Computed values

With DD-r²SCAN, we obtain for a C–Ge defect pair (CN–GeSi) in β-silicon nitride (global-minimum configuration found for each charge state) (remark: not checked against measurements) a V_rel (q = 0) of 7.8 Å³. With HSEsol, we obtain for a Mg–Mg defect pair (MgGa–MgGa) in gallium(III) nitride (global-minimum configuration found for each charge state) (remark: not checked against measurements) a trace of the relaxation volume tensor for q = -1, E_F at the VBM of 6.7 Å³, a relaxation volume at charge -1, Fermi level at the bottom of the conduction band of 0.8 Å³, a rate of change of the formation energy with equibiaxial tensile strain in (001), charge -1, Fermi level at the top of the valence band of -160 meV/%, a strain sensitivity of the defect formation energy under [100] uniaxial tensile stress, signed minimum over orientations (q = -1, Fermi level at VBM) of -58 meV/% and a strain coefficient of the formation energy (tension positive) for uniaxial loading along [100] with free lateral relaxation, most positive over orientations, charge -1, Fermi level at E_V of -51 meV/%. With r²SCAN, we obtain for a Mg–vacancy defect pair (MgGa–VP) in gallium(III) phosphide (global-minimum configuration found for each charge state) (remark: not checked against measurements) a trace of the relaxation volume tensor for q = -1, E_F at the VBM of -12.1 Å³, a relaxation volume at charge -1, Fermi level at the bottom of the conduction band of -9.0 Å³, a (dE_f/dε_∥)_min over orientations, (001) biaxial strain, tension positive, q = -1, E_F = E_VBM of 43 meV/%, a max. slope of formation energy vs. (001) biaxial tensile strain across orientational variants of the defect, q = -1, E_F = VBM of 142 meV/%, a strain sensitivity of the defect formation energy under [110] uniaxial tensile stress, signed minimum over orientations (q = -1, Fermi level at VBM) of -8 meV/% and a strain coefficient of the formation energy (tension positive) for uniaxial loading along [110] with free lateral relaxation, most positive over orientations, charge -1, Fermi level at E_V of 88 meV/%.